Computed values

At the r2SCAN meta-GGA level, AgMg2Zn (Fm-3m, No. 225) shows a DOS within ~0.4 eV of EF of 0.248 states/eV per atom.
According to DFT (PBEsol), η-AuSn4 (Ccce, No. 68) has a formation enthalpy of -0.13 eV/atom. Experimentally, AuSn4 (phase not stated) has a formation enthalpy of -9.25 kcal/mol (298.15 K).
At the BLYP level, the (0 1 0) Ge2NiPd surface (Pmc21, No. 26) (12.0-Å-thick slab) shows a DOS within ~0.2 eV of EF of 0.465 states/eV per atom.
According to rSCAN, a sheet of BiTaS2Se2 (Cm) (2 layers) (remark: doubtful) has a WF of 5.91 eV.
At the vdW-DF-C09 level, the (100) surface of SrHfO3 (Pnma) (11.6 Å film) (remark: doubtful: it includes the strain energy of another functional's geometry) shows a surface formation energy of 1.70 J/m^2.
According to DFT-LDA, GeSeSn2Te2 (P3m1, No. 156) (remark: doubtful: the gap is so narrow that the bands may be inverted) has a conduction-band effective mass of 0.11 m_0.
According to DFT-LDA, NbO4W (Cm, No. 8) (remark: doubtful: it includes the strain energy of another functional's geometry) has a formation enthalpy of -2.50 eV/atom.
According to DFT (PBE), Vac_Zn[0] (site 2 of 3) in ordered Mg0.25Zn0.75O (Pm, No. 6) (32-atom supercell, referenced to the pure elements) (remark: doubtful: it includes the strain energy of another functional's geometry) has an E_form of 6.19 eV.
At the optB88-vdW level, a (0001)-oriented film of Ru (thickness ≈ 11 Å, Pt substituted for the outermost Ru) shows a WF of 5.77 eV.
At the HSE06@PBE level, a sheet of InS shows an ionization energy of 6.93 eV.
At the vdW-DF level, HfZrN2 (P-6m2) shows a DOS within ~0.4 eV of EF of 0.242 states/eV per atom.
At the DFT (PBE) level, the (11-20) surface of MoP (P-6m2) (8.1 Å film) shows a DOS within ~0.2 eV of EF of 0.909 states/eV per atom.
At the DFT-LDA level, the (1 0 1) ordered Hf0.2Zr0.8O2 surface (I4/m, No. 87) (8.5-Å-thick slab) shows an E_vac − E_CBM of 2.82 eV.
At the DFT (PBEsol) level, As_Al[0] (next to 3 As and 1 P) in Al2As2GaP (P3m1, No. 156) (24-atom supercell, referenced to the pure elements) shows an E_form of 2.27 eV.
According to r²SCAN+D3(BJ), Hg_Cd in Ag5CdSn2 (Pmm2, No. 25) (sublattice concentration 1/4) has a DOS within ~0.4 eV of EF of 0.260 states/eV per atom.
At the DFT-LDA level, the (0 1 0) ordered Na0.5Li0.5TiO2 surface (C2/m, No. 12) (5.8-Å-thick slab) shows a DOS within ~0.2 eV of EF of 0.368 states/eV per atom.